First-principles data

At the r2SCAN meta-GGA level, Ga₅Co₃Ce₂ [Ibam] shows a volume of 17.0 Å³ per atom.